Calculated properties

With r2SCAN meta-GGA, we obtain for Hf6VRh5 (space group Pmmn) a formation energy from the elements of -0.8 eV/atom.
Calculations on La₃Pt₄Au₂ (space group C2/m) with r2SCAN meta-GGA yield a formation energy from the elements of -1.0 eV/atom.
With r²SCAN+rVV10, we obtain for Cs2AgU3Se8 (space group Cm) a formation energy from the elements of -1.3 eV/atom.
With r2SCAN meta-GGA, we obtain for BaSr₅Au₃ (space group P2/m) a formation energy from the elements of -0.6 eV/atom.
With r²SCAN+rVV10, we obtain for C6H2CdN2O4 (space group P21/c) a formation energy from the elements of -0.5 eV/atom.
Calculations on LiAg₃Ru₂O₆ (space group C2/m) with r2SCAN meta-GGA yield a formation energy from the elements of -1.0 eV/atom.
With r2SCAN meta-GGA, we obtain for BaLa₂In₂S₇ (space group Pbam) a formation energy from the elements of -1.8 eV/atom.
With r2SCAN meta-GGA, we obtain for Sc₄ZrPd₅ (space group P4/mmm) a formation energy from the elements of -0.8 eV/atom.